DFT results

We ran r2SCAN on r2SCAN+rVV10 geometries on intact adsorbed RuO4 on TiN(100) (clean surface) (coverage 0.86 per nm²) (remark: partly dissociated, with a bond stretched by over 18%) and found that its work function of the adsorbate-covered surface is 4.51 eV. We ran DFT (r2SCAN) on the H–Cl complex (Hᵢ–Cl_O) in sapphire (Al₂O₃) (charge 0, atom: Cl with 4 Al at 2.14 to 2.38 Å and 7 O at 2.64 to 2.76 Å, part of the defect) and found that its net Bader charge on Cl in the ground state is -0.91 e. When cleavage of the C₂H₃–Cl bond in gas-phase C₂H₃Cl (parent molecule: chloroethylene) is calculated with r2SCAN-D4//ωB97X-D3(BJ) (remark: not checked against measurements), the 0 K bond dissociation energy is 3.91 eV. We ran r2SCAN+rVV10 on the reaction Si-Si + H2O → Si-OH + H-Si of one molecule with one Si-Si bond in hydrogenated amorphous Si network (H₁₂Si₁₀₈) in which 10% of the atoms are H (at one 2.34 Å bond picked as typical, with the attacked Si bonded to 4 Si, and the leaving Si to 4 Si at angles of 106°, 106° and 109° to the bond) (remark: barely checked against measurements; a learned potential made the glass; other bonds change too; probably about 0.2 eV too low, to judge by coupled cluster on molecules; the highest of 2 saddles; a higher saddle may lie on the way) and found that its activation energy relative to the molecule's lowest-energy state next to the bond is 0.90 eV. We ran ωB97M-V//r2SCAN+rVV10 on SiMe2(NMe2)2 adsorbed on bare bixbyite In2O3(111) (coverage 0.56 per nm², intact) (remark: not checked against measurements) and found that its adsorption energy E_ads (negative = exothermic) is -1.95 eV. When the aqueous cleavage of the B-O bond of [B(OH)2F-OSiH3]⁻ (a cluster model of borosilicate glass) by acid hydrolysis with H3O⁺ (3 further explicit waters, etchant at 1 mol/L, dissociative path) is calculated with PBE0-D3(BJ)/SMD//B3LYP-D4 (remark: this method missed its lab check; the change with temperature is unreliable), the log10 k (Eyring, per bond, k in s⁻¹, 80 °C, 1 M etchant) is 7.6 and the log10 k (Eyring, per bond, k in s⁻¹, 160 °C, 1 M etchant) is 7.3. When antipolar Pbca-Hf₀.₅Zr₀.₅O₂ with 9.38% of the host cations replaced by lead and 4.69% of the oxygen sites left vacant to compensate (stress-free, one quasi-random Zr15Hf14Pb3O61 cell) is calculated with HSE06 on r2SCAN+rVV10 geometries (remark: not checked against measurements), the computed band-gap energy (counting any defect levels) is 4.00 eV. We ran HSE06 on r2SCAN geometries on an O atom (bonded to 1 In and 2 Ga at 1.85 to 2.23 Å) in amorphous ternary oxide containing indium and gallium in a mole ratio of 1 to 1 (defect-free, quenched sample 3) (remark: such values missed their lab check; a learned potential made the glass) and found that its nuclear quadrupole coupling constant C_Q of ¹⁷O is 6.31 MHz. We ran DFT (r2SCAN) on decohesion at a (111) layer of titanium atoms substituting for silicon in Si [No. 227] (1.95 Ti per nm² or 1 per 4 primitive cells of the plane, neutral cell, cut between atomic planes 2.36 Å apart) (remark: not checked against measurements) and found that its W_sep(with Ti) − W_sep(pure) per Ti atom for rigid cleavage is -0.44 eV, its maximum traction under rigid separation is 20.5 GPa and its relative change in maximum cleavage stress compared with the pristine crystal is -7.8 %. We ran HSE06 on r2SCAN+rVV10 geometries on a substrate-free Hf₀.₅Zr₀.₅O₂ film with a thickness of 6 cation layers, cut parallel to the (001) plane of the polar Pca21 crystal (polar axis c, Hf and Zr in alternate planes, at +1.5% biaxial strain, with 1 × (OH⁻ added on the positive face and H⁺ added on the negative face) per 27 Å² cell) (remark: not checked against measurements; rough, as the bare film leaves this phase) and found that its reaction energy relative to the bare film per pair of charges added to the surfaces, with uptake of H₂O (negative if favorable) is -0.760 eV. When the gas-phase ligand exchange VOCl3 + AlH3 → VH(O)Cl2 + AlH2Cl is calculated with ωB97X-D3(BJ), the entropy of activation at 298 K with respect to the free reactants (singlet channel, 1 bar standard state) is -148.9 J/(mol K) and the ΔZPE‡ (singlet, relative to separated reactants) is 10.0 kJ/mol. We ran scalar-relativistic LDA on a free pair of neutral neon and mercury atoms (lowest electronic state found, head-on collision, by centre-of-mass energy) (remark: not checked against measurements) and found that its distance of closest approach at 1 eV is 2.105 angstrom, its distance of closest approach at 3 eV is 1.836 angstrom, its distance of closest approach at 10 eV is 1.540 angstrom, its distance of closest approach at 30 eV is 1.280 angstrom, its distance of closest approach at 100 eV is 0.999 angstrom and its distance of closest approach at 300 eV is 0.757 angstrom. When a substitutional Al impurity at the Si site (AlSi) in TiSi₂ [No. 63] (the 4c Si site whose nearest neighbor is Si at 2.38 Å) is calculated with DFT (r2SCAN) (remark: not checked against measurements), the E_f − E_f,min for Al sites, Ti-rich limit bounded by zero native defect formation energy is 0.14 eV, the E_f − E_f,min for Al sites, Si-rich limit bounded by zero native defect formation energy is 0.14 eV and the defect formation energy relative to the lowest-energy Al site, with chemical potentials halfway between their extremes is 0.14 eV. When an ordered alloy with indium at a site fraction x = 1/2 on the gallium sublattice of GaN [No. 186] (wurtzite structure, neutral GaInN2 cell of symmetry P3m1, In fills whole (0001) planes, in shear on (10-10) along [-12-10], other stresses relaxed) is calculated with DFT (r2SCAN), the minimum Ga–N distance at maximum stress among atoms that are neighbors in the unstrained crystal is 1.92 angstrom, the max. Ga-N interatomic distance at max. stress (zero-strain neighbor list) is 2.13 angstrom, the minimum In–N distance at maximum stress among atoms that are neighbors in the unstrained crystal is 2.12 angstrom and the max. In-N interatomic distance at max. stress (zero-strain neighbor list) is 2.17 angstrom. When the reaction Hf(NMe2)4 → C8H23HfN4* + H* (by C-H scission; Hf(NMe2)4 = tetrakis(dimethylamido)hafnium) at a full inhibitor layer of p-toluidine (bound by toluidine → C7H8N* + ½ H2; 2.0 per nm²) on clean W(110) surface (1.48 nm² cell, gas at 10 Pa) is calculated with transition-state theory on r2SCAN+rVV10 (remark: not checked against measurements; an unconfirmed saddle; assumes that the H is carried off; the inhibitors move aside, over an unknown barrier; with estimated vibrations), the log10 of the net rate per site in s⁻¹ at 150 °C, ignoring competing reactions is -15.1, the log10 of the net rate per site in s⁻¹ at 250 °C, ignoring competing reactions is -13.5 and the log10 of the net rate per site in s⁻¹ at 350 °C, ignoring competing reactions is -12.4. We ran DFT (r2SCAN) on a complex of an O vacancy and 2 substitutional La (replacing 2 neighboring Hf) close to the amorphous HfO₂/amorphous In₂O₃ interface (5.4 Å into the amorphous HfO2 from interface 1) (remark: one site in one model; shallow levels aren't counted) and found that its equilibrium charge state for EF = E_VBM of a-In₂O₃ is 2 e and its stable charge state with the Fermi level at the conduction band minimum of a-In₂O₃ is 0.00 e. When an In atom (neighbours O at 2.08, 2.12, 2.19, 2.21, 2.37 and 2.61 Å; nearest metal Zn at 2.96 Å; 5.15 Å from the defect) at an O vacancy (charge +1; the missing O was bonded to 3 In and 1 Zn; nearest metals In at 2.1 Å, In at 2.5 Å, Zn at 2.6 Å, In at 2.9 Å and Zn at 3.4 Å) in amorphous ternary oxide containing indium and zinc in a mole ratio of 1 to 1 is calculated with LAK on r2SCAN geometries (remark: a learned potential made the glass; it may ionize in a larger cell; this form is never the stable one in HSE06), the s contribution to the local spin moment in the PAW sphere is 0.006 electrons, the α minus β p-electron population in the atom's PAW sphere is 0.004 electrons and the d component of the site-projected spin magnetisation (PAW sphere) is 0.001 electrons. When interstitial H near the interface of amorphous HfO2 on amorphous In3GaZn2O8 (1.7 Å into the amorphous HfO2 from interface 1, bonded to 1 O at charge +1, bonded to 1 In + 1 Zn at charge -1) is calculated with hybrid DFT (HSE06) (remark: one site in one model; one charge is only metastable; its depth differs with its charge; this method missed its lab check), the ε(+1/-1) − E_VBM, a-In₃GaZn₂O₈ is 3.03 eV, the conduction band minimum of amorphous In₃GaZn₂O₈ minus the (+1/-1) charge transition level is -0.76 eV, the ε(+1/-1) − E_VBM, a-HfO₂ is 3.46 eV and the conduction band minimum of amorphous HfO₂ minus the (+1/-1) charge transition level is 2.10 eV. We ran HISS on N on Si's site in β-Si3N4 [P63/m] (net spin 1 μB at charge +2 and 0 μB at charge +1) (remark: a lower electronic state was found; such values missed their lab check) and found that its classical (Franck-Condon) emission energy for radiative electron capture at charge +2 is 4.23 eV and its vertical optical ionization energy, hole to the valence band, initial charge state +2 is 2.39 eV. When Co-vacancy-assisted migration of Co-site Ga in CaF2-type CoSi₂ (path: the lowest for long-range travel) is calculated with DFT (r2SCAN) (remark: not checked against measurements), the activation barrier for hopping is 3.30 eV, the volume of migration, defined as +∂Em/∂p is 8.0 Å^3, the biaxial strain sensitivity of the activation energy for migration, (001) plane, tension positive, signed minimum over orientations is -149 meV/%, the dE_m/dε for in-plane biaxial strain, (001) plane (ε > 0 in tension, max. over orientations) is -29 meV/%, the (∂Em/∂ε)_min over orientations, uniaxial stress along [100], tension positive is -55 meV/% and the maximum strain derivative of the migration barrier over orientations, uniaxial stress along [100] (tensile strain positive) is 19 meV/%. We ran scalar-relativistic r2SCAN on an isolated pair of neutral Ba and Pt atoms (lowest electronic state found, spin-unrestricted) and found that its net number of unpaired electrons at 1.5 Å is 0.00, its net number of unpaired electrons at 1.6 Å is 0.00, its net number of unpaired electrons at 1.8 Å is 0.00, its net number of unpaired electrons at 2 Å is 0.00 and its net number of unpaired electrons at 2.2 Å is 0.00. When Hg₂AsF₆ [No. 12] (r2SCAN structure, axes a < c < b) is calculated with r2SCAN + Boltzmann transport with a constant relaxation time (remark: this method missed its lab check on Hall coefficients for a constant mean free path; without dispersion, so weakly bound layers or chains may lie too far apart; so anisotropic that a polycrystal's value can lie far from the mean; numerically unsure, as it hardly conducts in one direction), the direction-averaged initial slope dρ_H/dB of the ordinary Hall resistivity at 295 K (negative if electron-like) is 9.94 ×10⁻¹⁰ m³/C. When the reaction Ni(CH2CHCH2)(Cp)* + O* → Ni(CH2CHCH)(Cp)* + OH* on Ni(111) is calculated with RPBE//rev-vdW-DF2, the activation energy Ea (reference: reactants adsorbed separately) is 0.94 eV. When gaseous P(OEt)2 (name: diethoxophosphorus) is calculated with ωB97M-V without VV10//ωB97X-D3(BJ) (remark: not checked against measurements), the mean static electronic polarizability ⟨α⟩ is 13.0 Å^3. We ran RPBE//rev-vdW-DF2 on Al/Sc-terminated Al₃Sc(111) with adsorbed Sc(C₂H₄)Cl₂ (remark: the same calculation in rev-vdW-DF2 missed its lab check) and found that its E_f (vs. Sc(s), CH₄(g), HCl(g), H₂(g)) is -1.96 eV. We ran LAK on r2SCAN geometries on an O atom (neighbours Ga at 1.87 Å (which has 4 O), Zn at 1.95 Å (4 O), Zn at 2.06 Å (4 O), Zn at 2.31 Å (4 O); 2.41 Å from the defect) at interstitial H (charge 0; as H on metal; nearest metals Zn at 1.7 Å, In at 2.2 Å, Zn at 2.4 Å, Zn at 2.6 Å and Zn at 3.2 Å) in amorphous In-Ga-Zn oxide (In:Ga:Zn = 1:1:2) (remark: a learned potential made the glass; the structure isn't a minimum in HSE06; this form is never the stable one in HSE06) and found that its ¹⁷O Fermi contact term is -49.7 MHz, its ¹⁷O hyperfine tensor eigenvalue closest to zero is -29.3 MHz, its intermediate-magnitude ¹⁷O A-tensor principal component is -29.6 MHz and its principal value of A(¹⁷O) with the largest magnitude is -90.4 MHz. We ran LAK on r2SCAN geometries on a Ga atom (neighbours O at 1.85, 1.89, 1.92, 1.97 and 2.11 Å; nearest metal Ga at 2.91 Å; 4.99 Å from the defect) at an O vacancy (charge +1; the missing O was bonded to 1 In and 3 Ga; nearest metals Ga at 1.9 Å, Ga at 2.2 Å, Ga at 2.3 Å, In at 2.5 Å and Ga at 3.4 Å) in amorphous ternary oxide containing indium and gallium in a mole ratio of 1 to 5 (remark: a learned potential made the glass; this form is never the stable one in HSE06) and found that its s contribution to the local spin moment in the PAW sphere is 0.005 electrons, its α minus β p-electron population in the atom's PAW sphere is 0.004 electrons and its d component of the site-projected spin magnetisation (PAW sphere) is 0.001 electrons. We ran r2SCAN ΔSCF on an In atom (with a share of the trapped electrons; neighbours O at 2.16, 2.34 and 2.46 Å; nearest metal Zn at 2.99 Å; 2.49 Å from the defect) at interstitial H (charge -1; as a hydroxyl; nearest metals Ga at 2.4 Å, In at 2.5 Å, In at 2.6 Å, In at 2.8 Å and Ga at 3.0 Å) in a-InGaZnO₄ at a low density of 4.75 g/cm³ (remark: not checked against measurements; a learned potential made the glass; it may ionize in a larger cell; metals trap two of the electrons, and in HSE06 such forms are almost never as stable as charge +1; without the cell's charged background, about 0.2 eV higher per unit of positive charge) and found that its indium 3d core-level binding energy minus its mean value in the film without defects is -0.99 eV. We ran optB88-vdW//rev-vdW-DF2 on AlCl3 adsorbed on Al-terminated θ-CuAl2(001) (remark: the same calculation in rev-vdW-DF2 missed its lab check on binding energies) and found that its harmonic Gibbs free energy of adsorption at 10 Pa and 200 °C is -0.68 eV, its harmonic Gibbs free energy of adsorption at 10 Pa and 300 °C is -0.44 eV and its harmonic Gibbs free energy of adsorption at 10 Pa and 400 °C is -0.20 eV. When the transition state for gas-phase ligand exchange between Rh(CH₂CHCH₂)(CO)₂ and SiH₂Cl₂ to give RhCl(CO)₂ and SiH₂ClCH₂CHCH₂ (singlet path, step 1 of 2) is calculated with ωB97X-D3(BJ), the Si-C bond distance (bond that forms during the reaction) is 3.39 angstrom and the Mayer bond order of the new Si–C bond made by the reaction is 0.00. When the reaction Al* + 3 F* + 3 HBr(g) → Al vacancy + AlBr3(g) + 3 HF(g) at a top Al atom (originally bonded to 4 F and 2 O) on amorphous AlOF (in a rebuilt form of the surface, 1.39 nm² cell) is calculated with rev-vdW-DF2//r2SCAN+rVV10 (remark: r2SCAN+rVV10 missed its lab check on which materials etch; one site of one small amorphous model), the overall reaction energy per atom removed is 5.40 eV. We ran scalar-relativistic ωB97M-V on a free pair of neutral potassium and bromine atoms (lowest electronic state found, relative to the separate atoms) (remark: not checked against measurements) and found that its pair potential V(r) at r = 0.2 Å is 12080.4 eV, its pair potential V(r) at r = 0.25 Å is 7376.0 eV, its pair potential V(r) at r = 0.3 Å is 4802.6 eV, its pair potential V(r) at r = 0.35 Å is 3313.0 eV, its pair potential V(r) at r = 0.4 Å is 2389.3 eV and its pair potential V(r) at r = 0.45 Å is 1728.0 eV.